Calculated properties

crystal & symmetry & method & modulus of rigidity (G) [GPa] & E [GPa] & Poisson's ratio (μ) & mass per unit volume [g/cc] & bulk modulus [GPa] & universal anisotropy index (5G_V/G$_R$ + K$_V$/K$_R$ − 6) & experiment \\
\hline
Cu13Si2 & P-1 & r²SCAN & 52.1 & 141 & 0.36 & 8.46 & 163 & 2.2 & - \\
Dy$_6$Co$_2$Al intermetallic & Immm & r²SCAN & 30.0 & 76.2 & 0.27 & 8.55 & 54.6 & 0.05 & - \\
Pt$_2$FeGa intermetallic & I4/mmm & r²SCAN & 70.4 & 190 & 0.35 & 15 & 210 & 0.73 & - \\
Pd$_4$Ag$_4$Au intermetallic & I4/mmm & r²SCAN & 44.3 & 120 & 0.36 & 12 & 142 & 1.1 & - \\
Rb$_4$Al$_2$S$_5$ (rubidium aluminum sulfide) & Pna2$_1$ & r²SCAN+rVV10 & 12.2 & 31.7 & 0.30 & 2.94 & 26.1 & 0.18 & - \\
MoP4O12 & C2/c & r²SCAN+U & 28.7 & 70.0 & 0.22 & 3.13 & 35.2 & 2.6 & MoP4O12 (phase not stated): density 3.28 g/cm³ (powder, 273 K) \\
V$_{12}$Ga$_3$Sn intermetallic & Pmmm & r²SCAN & 60.7 & 158 & 0.30 & 6.88 & 135 & 0.20 & - \\
Ca$_3$Au$_8$Bi intermetallic & P3m1 & r²SCAN & 20.5 & 57.2 & 0.40 & 12.4 & 91.4 & 1.5 & - \\